* SiMe3(NMe2) adsorbed on fluorinated anatase TiO2(001), with 4.7 terminal F per nm², coverage 0.78 per nm², intact: HSE06-D3//r²SCAN+rVV10 (remark: not checked against measurements; the real surface's reconstruction is left out) adsorbate binding energy Eb (more negative = stronger binding) -1.26 eV
* acetylacetone (enol) adsorbed on amorphous Si3N4 with 4.3 F and 4.3 NH per nm², coverage 0.86 per nm², intact: r²SCAN+rVV10 (remark: not checked against measurements; one small patch, and a learned potential made the glass; the surface is metastable, as it has a lower form) adsorbate binding energy Eb (more negative = stronger binding) -0.84 eV
* atomic Cl adsorbed on Si-terminated Mo3Si(110) precovered with 5.9 O per nm², 1.35 nm² cell: r²SCAN+rVV10//rev-vdW-DF2 (remark: the same calculation in rev-vdW-DF2 missed its lab check on clean surfaces) adsorption energy ΔE_ads (exothermic negative) -3.42 eV, weakening of adsorption relative to the clean surface (positive if weaker) -0.07 eV
* ring adsorbate cyclo[CH(SiCl3)CHCHCHCH] on TiSi2 (C54)(131) (Si/Ti-terminated, a < b < c): RPBE//rev-vdW-DF2 (remark: the same calculation in rev-vdW-DF2 missed its lab check; some starts fell apart, so it may be short-lived) adsorption energy ΔE_ads (exothermic negative) -0.20 eV, formation energy referenced to gas-phase HCl, SiH4, CH4 and H2 4.31 eV
* EtOH adsorbed on bare Re(0001), coverage 0.95 per nm², intact: rev-vdW-DF2 (remark: the same calculation in r2SCAN+rVV10 missed its lab check) adsorbate binding energy Eb (more negative = stronger binding) -0.82 eV
* SiH2F2 adsorbed on Si-terminated Mo5Si3(110): rev-vdW-DF2 (remark: this method missed its lab check) adsorption energy ΔE_ads (exothermic negative) -1.20 eV, reaction energy to form it from the gases HF, SiH4 and H2 -3.67 eV
* WF6 adsorbed on chlorinated α-Al2O3(0001), with 5.1 terminal Cl and 5.1 bridging OH per nm², coverage 0.73 per nm², intact: HSE06-D3//r²SCAN+rVV10 (remark: not checked against measurements; at best metastable, as a reacted form is lower in r2SCAN+rVV10) adsorbate binding energy Eb (more negative = stronger binding) -0.29 eV
* hydroxylated monoclinic HfO2(-111) with 2.3 terminal OH, 2.3 bridging OH and 2.3 H2O per nm², with N2H4 adsorbed, coverage 0.76 per nm², intact: rev-vdW-DF2//r²SCAN+rVV10 (remark: not checked against measurements) adsorbate binding energy Eb (more negative = stronger binding) -1.34 eV
* GaAs(110) with one OH on each top Ga and one H on each top As, with adsorbed CH4, coverage 0.74 per nm², intact: RPBE-D3//r²SCAN+rVV10 (remark: not checked against measurements; the surface is metastable, as it has a lower form) adsorbate binding energy Eb (more negative = stronger binding) -0.16 eV
* Si2H6/CH2CHCH2-covered δ-Ni2Si(100) (b < a < c, Ni-terminated, 2.9 CH2CHCH2/nm²), 1.05 nm² cell: RPBE//rev-vdW-DF2 (remark: the same calculation in rev-vdW-DF2 missed its lab check on clean surfaces; the layer rearranges into a higher form than its reference, and a lower one may exist; it may split as it lands) adsorption energy ΔE_ads (exothermic negative) -0.55 eV, weakening of adsorption relative to the clean surface (positive if weaker) 1.51 eV
* Co(iPr-amd)2 adsorbed on Co/Si-terminated CoSi(100) precovered with 5.1 Cl per nm², 1.56 nm² cell, iPr-amd: N,N'-diisopropylacetamidinate: optB88-vdW//rev-vdW-DF2 (remark: the same calculation in rev-vdW-DF2 missed its lab check on clean surfaces; includes a transfer of charge that depends on the cell, and is probably overstated) adsorption energy ΔE_ads (exothermic negative) -2.10 eV
* Al(N(CH3)2)2(EtCp) adsorbed on Al-terminated NiAl(100): rev-vdW-DF2 (remark: this method missed its lab check; an adsorbate's ring lies on the surface, and has nearly left its metal; some starts fell apart, so it may be short-lived) adsorption energy ΔE_ads (exothermic negative) -4.28 eV, E_f (vs. Al(s), CH4(g), NH3(g), H2(g)) 6.04 eV
* Si(OEt)4 adsorbed on hydroxylated bixbyite In2O3(111), with 3.4 bridging OH per nm², coverage 0.56 per nm², intact: HSE06-D3//r²SCAN+rVV10 (remark: not checked against measurements) adsorbate binding energy Eb (more negative = stronger binding) -1.96 eV
* bromine adatom on Si-terminated NbSi2(10-12) bearing 15.6 preadsorbed Si atoms per square nanometre, 1.53 nm² cell: RPBE//rev-vdW-DF2 (remark: the same calculation in rev-vdW-DF2 missed its lab check on clean surfaces; the surface itself rearranges; the layer rearranges into a lower form than its reference; an adsorbed state may be short-lived; the layer has a lower arrangement that the search missed; the layer is metastable) adsorption energy ΔE_ads (exothermic negative) -2.75 eV, weakening of adsorption relative to the clean surface (positive if weaker) -0.01 eV
* RuCl2(CO)3 adsorbed on Ru/Si-terminated CsCl-type RuSi(110) precovered with 14.4 Si per nm², 0.97 nm² cell: optB88-vdW//rev-vdW-DF2 (remark: the same calculation in rev-vdW-DF2 missed its lab check on clean surfaces; the surface itself rearranges) adsorption energy ΔE_ads (exothermic negative) -2.57 eV, weakening of adsorption relative to the clean surface (positive if weaker) 0.52 eV
* Al(acac)(CH3)2* on Mo(111), acac: acetylacetonate: r²SCAN+rVV10//rev-vdW-DF2 (remark: the same calculation in rev-vdW-DF2 missed its lab check) adsorption energy ΔE_ads (exothermic negative) -4.00 eV, E_f (vs. Al(s), CH4(g), H2O(g), H2(g)) 1.37 eV
* Ru(dmbd)(CO)3 adsorbed on Ru(10-15), dmbd: 2,3-dimethylbutadiene: RPBE//rev-vdW-DF2 (remark: the same calculation in rev-vdW-DF2 missed its lab check) adsorption energy ΔE_ads (exothermic negative) -1.89 eV
* AlH(CH3)2 adsorbed on Al-terminated Ni2Al3(10-11): r²SCAN+rVV10//rev-vdW-DF2 (remark: the same calculation in rev-vdW-DF2 missed its lab check) adsorption energy ΔE_ads (exothermic negative) -1.94 eV, energy of formation from Al(s), CH4(g) and H2(g) 0.01 eV
* Rh(CH2CHCH2)3 adsorbed on Rh(211) with a precoverage of 7.9 NH nm⁻², 1.78 nm² cell: r²SCAN+rVV10//rev-vdW-DF2 (remark: the same calculation in rev-vdW-DF2 missed its lab check on clean surfaces; an adsorbed state may be short-lived; the slab's lower magnetic state isn't used) adsorption energy ΔE_ads (exothermic negative) -2.24 eV
* NH2 adsorbed on Ge(100)-(2×1), with one SH and one H on each dimer, and every SH on the same side of the row, coverage 0.78 per nm², intact: ωB97M-V//r²SCAN+rVV10 (remark: not checked against measurements; at best metastable, as a reacted form is lower in r2SCAN+rVV10; a bond of the surface opens) adsorbate binding energy Eb (more negative = stronger binding) -1.43 eV
* HBr/AlN(0001) with OH and H2O on the top-layer Al atoms in a 3:1 ratio, coverage 1.00 per nm², intact: r²SCAN+rVV10 (remark: not checked against measurements; the slab has an unscreened polarization field; the surface is metastable, as it has a lower form; at best metastable, as a reacted form is lower in r2SCAN+rVV10) adsorbate binding energy Eb (more negative = stronger binding) -0.24 eV
* HCOOH on an unsupported h-BN monolayer, coverage 0.74 per nm², intact: rev-vdW-DF2//r²SCAN+rVV10 (remark: not checked against measurements) adsorbate binding energy Eb (more negative = stronger binding) -0.25 eV
* EtSH adsorbed on graphite(0001), coverage 0.77 per nm², intact: r²SCAN+rVV10 (remark: not checked against measurements) adsorbate binding energy Eb (more negative = stronger binding) -0.36 eV
* CH3NCH2/D0_23-ZrAl3(110) (Al-terminated): rev-vdW-DF2 (remark: this method missed its lab check) adsorption energy ΔE_ads (exothermic negative) -1.59 eV, reaction energy to form it from the gases CH4, NH3 and H2 1.51 eV
* CH4 adsorbed on bare 4H-SiC(11-20), coverage 0.93 per nm², intact: ωB97M-V//r²SCAN+rVV10 (remark: the same calculation in r2SCAN+rVV10 missed its lab check) adsorbate binding energy Eb (more negative = stronger binding) -0.27 eV
* CF2 adsorbed on Co(0001), with a full layer of H in fcc hollows, coverage 1.19 per nm², intact: vdW-DF2 (remark: not checked against measurements; at best metastable, as a reacted form is lower in r2SCAN+rVV10) adsorbate binding energy Eb (more negative = stronger binding) -0.75 eV
* acetylacetone (enol) adsorbed on hydroxylated MgO(111), with 13.1 bridging OH per nm², coverage 1.09 per nm², intact: rev-vdW-DF2//r²SCAN+rVV10 (remark: not checked against measurements; at best metastable, as a reacted form is lower in r2SCAN+rVV10) adsorbate binding energy Eb (more negative = stronger binding) -0.49 eV
* NiCp(NO) adsorbed on Si-terminated NiSi2(111) precovered with 5.2 I per nm², 1.15 nm² cell: RPBE//rev-vdW-DF2 (remark: the same calculation in rev-vdW-DF2 missed its lab check on clean surfaces; an adsorbed state may be short-lived) adsorption energy ΔE_ads (exothermic negative) 1.36 eV
* Ir(MeCp)(cod) adsorbed on Ir(111) precovered with 7.4 O per nm², 1.61 nm² cell, cod: 1,5-cyclooctadiene: r²SCAN+rVV10//rev-vdW-DF2 (remark: the same calculation in rev-vdW-DF2 missed its lab check on clean surfaces; includes a transfer of charge that depends on the cell, and is probably overstated) adsorption energy ΔE_ads (exothermic negative) -1.50 eV
* SiHCl3 adsorbed on a free monolayer of WSe2, coverage 0.66 per nm², intact: RPBE-D3//r²SCAN+rVV10 (remark: not checked against measurements) adsorbate binding energy Eb (more negative = stronger binding) -0.44 eV
* HI adsorbate on a tetragonal MoSi2(112) slab with Si termination and a pre-existing I adlayer of 5.6 atoms nm⁻², 1.24 nm² cell: r²SCAN+rVV10//rev-vdW-DF2 (remark: the same calculation in rev-vdW-DF2 missed its lab check on clean surfaces; the surface itself rearranges; the search may have missed a lower arrangement of the layer) adsorption energy ΔE_ads (exothermic negative) -0.26 eV
* SiMe3(NMe2) adsorbed on α-quartz SiO2(0001) with 9.7 F per nm², coverage 0.70 per nm², intact: HSE06-D3//r²SCAN+rVV10 (remark: not checked against measurements) adsorbate binding energy Eb (more negative = stronger binding) -0.34 eV